HISS run on w-aluminum nitride, V_N-B_Al pair, net spin 0 μB at charge +3 and 1 μB at charge +2 (remark: such values missed their lab check) finished: vertical emission energy if radiative (electron capture at charge +3) = 3.37 eV, vertical photoionization energy (electron release from charge +2) = 6.17 eV, vertical emission energy if radiative (hole capture at charge +2) = 0.45 eV, vertical photoionization energy (hole release from charge +3) = 3.24 eV